| Crystal | Space group | Case | Method | Result |
|---|---|---|---|---|
| Hf5Si4 | P41212 | interstitial N | DFT (r2SCAN) | N–host binding energy for a single guest atom 1.33 eV; effective volume of one added nitrogen atom 5.6 Å^3; ΔM_tot of the cell on adding one N atom 0.00 μ_B |
| Y3Sc2Ge3 | P63/mcm, #193 | N in an interstitial position | DFT (r2SCAN) | N–host binding energy for a single guest atom 3.60 eV; effective volume of one added nitrogen atom -4.9 Å^3; ΔM_tot of the cell on adding one N atom -4.55 μ_B |
| Hf6Pd2CuAl3 | R-3m, #166 | N in an interstitial position | DFT (r2SCAN) | N–host binding energy for a single guest atom 4.51 eV; effective volume of one added nitrogen atom -0.6 Å^3; ΔM_tot of the cell on adding one N atom 0.00 μ_B |
| La2YSi2 | P4/mbm, #127 | N in an interstitial position | DFT (r2SCAN) | N–host binding energy for a single guest atom 3.43 eV; effective volume of one added nitrogen atom 2.9 Å^3 |
| YZrAl | I4/mmm, #139 | N in an interstitial position | DFT (r2SCAN) | N–host binding energy for a single guest atom 3.89 eV; effective volume of one added nitrogen atom 6.6 Å^3; ΔM_tot of the cell on adding one N atom 0.13 μ_B |
| Zr6RuSn2 | P-62m, #189 | N in an interstitial position | DFT (r2SCAN) | N–host binding energy for a single guest atom 2.30 eV; effective volume of one added nitrogen atom 8.0 Å^3; ΔM_tot of the cell on adding one N atom 0.00 μ_B |
| YScAl | P63/mmc, #194 | N in an interstitial position | DFT (r2SCAN) | N–host binding energy for a single guest atom 3.28 eV; effective volume of one added nitrogen atom 17.9 Å^3; ΔM_tot of the cell on adding one N atom -9.68 μ_B |
| La2Zr3RuSn2 | P4/mmm, #123 | N in an interstitial position | DFT (r2SCAN) | N–host binding energy for a single guest atom 3.77 eV; effective volume of one added nitrogen atom -1.3 Å^3; ΔM_tot of the cell on adding one N atom 5.23 μ_B |
| HfZr2Ni2 | C2/m | interstitial N | DFT (r2SCAN) | N–host binding energy for a single guest atom 4.34 eV; effective volume of one added nitrogen atom 0.0 Å^3; ΔM_tot of the cell on adding one N atom 0.00 μ_B |